Simulation summary

1. MoCl5 adsorbed on bare Ir(111), coverage 0.98 per nm², intact: r²SCAN+rVV10 (remark: this method missed its lab check) ΔE$_{ads}$ (negative means binding) -4.15 eV
2. HF on unpassivated Si(111) (2×2) with adatoms and rest atoms, coverage 0.65 per nm², intact: r²SCAN+rVV10 (remark: this method missed its lab check; at best metastable, as a reacted form is lower in r2SCAN+rVV10) ΔE$_{ads}$ (negative means binding) -0.40 eV
3. NbBr3 adsorbed on Si-terminated NbSi2(10-12): rev-vdW-DF2 (remark: this method missed its lab check; the surface itself rearranges) binding energy to the surface (negative if bound) -4.63 eV, formation energy relative to Nb(s), HBr(g) and H$_2$(g) -4.96 eV
4. NH adsorbed on the amorphous Al$_2$O$_3$ surface carrying 7.2 OH per square nanometre, coverage 0.90 per nm², intact: rev-vdW-DF2//r²SCAN+rVV10 (remark: not checked against measurements; one small patch, and a learned potential made the glass; the surface is metastable, as it has a lower form; at best metastable, as a reacted form is lower in r2SCAN+rVV10; a bond of the surface opens) ΔE$_{ads}$ (negative means binding) -1.63 eV
5. HCN adsorbate on the silicon-terminated (111) face of TiSi$_2$ in the C54 structure: rev-vdW-DF2 (remark: this method missed its lab check) binding energy to the surface (negative if bound) -1.69 eV, formation energy referenced to gas-phase CH$_4$, NH$_3$ and H$_2$ 1.52 eV
6. MoO$_2$Cl$_2$ on the (110) surface of molybdenum precovered with 10.7 hydrogen atoms per nm², 1.12 nm² cell: RPBE//rev-vdW-DF2 (remark: the same calculation in rev-vdW-DF2 missed its lab check on clean surfaces; the layer rearranges into a higher form than its reference, and a lower one may exist; it may split as it lands) binding energy to the surface (negative if bound) -1.76 eV, adsorption energy relative to that on the clean surface (positive = destabilized) 1.11 eV
7. atomic Cl adsorbed on Si-terminated tetragonal MoSi2(112) precovered with 12.1 O per nm², 1.24 nm² cell: rev-vdW-DF2 (remark: this method missed its lab check on clean surfaces; the surface itself rearranges; the layer has a lower arrangement that the search missed; may include a further rebuilding of the surface) binding energy to the surface (negative if bound) -3.42 eV, adsorption energy relative to that on the clean surface (positive = destabilized) 0.36 eV
8. C$_2$H$_6$ adsorbate on the aluminum-terminated (001) face of θ-CuAl$_2$: optB88-vdW//rev-vdW-DF2 (remark: the same calculation in rev-vdW-DF2 missed its lab check) binding energy to the surface (negative if bound) -0.25 eV, formation energy with CH$_4$(g) and H$_2$(g) as reference states 0.46 eV